{"compound": "La2Rh2In", "space_group": "Immm", "method": "DFT (r2SCAN)", "worst-axis resistivity scaling figure of merit ρ0 × λ [×10⁻¹⁶ Ω m²]": 22.2}